First-principles data

rutile stannic oxide, Tc(Sn) center, charge +1, spin 1, about C2h symmetry, nucleus: Sn with 6 O at 2.05 to 2.13 Å, 3.74 Å from the atom with the most spin, mean of 2 alike; DD-PBE0 on HSE06 geometries (remark: the isotropic part lacks core polarization); isotropic ¹¹⁹Sn hyperfine coupling a -42.7 MHz; axial ¹¹⁹Sn hyperfine coupling b (A∥ = a + 2b) -2.60 MHz